Computed values

When (CH3)2NNH2(a) → N(CH3)2(a) + NH2(a) on Ru(0001) precovered with 4.9 × 10¹⁴ C2H5/cm² (periodic surface cell of 1.02 square nanometres) is calculated with rev-vdW-DF2 (remark: the layer has a lower arrangement that the search missed; the barrier may be too high, as the path starts above the reactants' lowest state; the search may have missed a lower arrangement of the layer), the TS bond distance of the cleaving N–N bond is 1.95 angstrom, the TS imaginary mode frequency with a frozen slab (absolute value) is 326 cm⁻¹, the net Bader charge on the adsorbate in the activated complex is -0.17 e and the ZPE correction to Ea,fwd is -0.07 eV.